double perovskite CdSr<sub>2</sub>TeO<sub>6</sub> by r2SCAN+rVV10 -> density 6.23 g/cm3, signed distance to the hull of all other phases (positive above) -34 meV/atom, cohesive energy of the solid 4.73 eV atom⁻¹
rock-salt ScC [Fm-3m] by r2SCAN -> density 3.70 g/cm3, cohesive energy of the solid 6.07 eV atom⁻¹, total density of states (TDOS) at E<sub>F</sub> 0.675 per eV per atom; vs measured: density 3.59 g/cm³
Al<sub>2</sub>MnGe [Cmcm] by r2SCAN -> density 5.06 g/cm3, signed distance to the hull of all other phases (positive above) 103 meV/atom, cohesive energy of the solid 3.67 eV atom⁻¹, total density of states (TDOS) at E<sub>F</sub> 0.15 per eV per atom
ZrMgN<sub>2</sub> [P6<sub>3</sub>/mmc] by r2SCAN -> density 5.25 g/cm3, signed distance to the hull of all other phases (positive above) 202 meV/atom, cohesive energy of the solid 5.65 eV atom⁻¹
TiNb3C4 [R-3m] by r2SCAN -> density 7.08 g/cm3, signed distance to the hull of all other phases (positive above) 10 meV/atom, cohesive energy of the solid 7.54 eV atom⁻¹, total density of states (TDOS) at E<sub>F</sub> 0.34 per eV per atom
Hg<sub>2</sub>Mg<sub>3</sub>S<sub>5</sub> [I-4m2] by r2SCAN+rVV10 -> density 4.46 g/cm3, signed distance to the hull of all other phases (positive above) 57 meV/atom, cohesive energy of the solid 3.28 eV atom⁻¹
ThSiTe [I4/mmm] by r2SCAN -> density 7.97 g/cm3, signed distance to the hull of all other phases (positive above) 32 meV/atom, cohesive energy of the solid 5.30 eV atom⁻¹, total density of states (TDOS) at E<sub>F</sub> 0.20 per eV per atom; vs measured: ThSiTe (tetragonal): density 8.07 g/cm³ (powder, calculated from X-ray cell)
ZrPbO<sub>4</sub> [Pnc2] by r2SCAN -> density 7.70 g/cm3, signed distance to the hull of all other phases (positive above) 41 meV/atom, cohesive energy of the solid 5.62 eV atom⁻¹
Bi6SbO12 [R-3] by PBEsol -> density 9.14 g/cm3, signed distance to the hull of all other phases (positive above) 38 meV/atom, total density of states (TDOS) at E<sub>F</sub> 0.49 per eV per atom
LaLi<sub>3</sub>P<sub>2</sub> [P-3m1] by r2SCAN -> density 3.43 g/cm3, signed distance to the hull of all other phases (positive above) -17 meV/atom, cohesive energy of the solid 3.73 eV atom⁻¹
MnCoBi<sub>2</sub>O<sub>6</sub> [C2/c] by r2SCAN+U -> density 8.74 g/cm3, signed distance to the hull of all other phases (positive above) 22 meV/atom
Rh<sub>7</sub>W [C2/m] by r2SCAN -> density 13.46 g/cm3, signed distance to the hull of all other phases (positive above) 56 meV/atom, cohesive energy of the solid 5.86 eV atom⁻¹, total density of states (TDOS) at E<sub>F</sub> 1.32 per eV per atom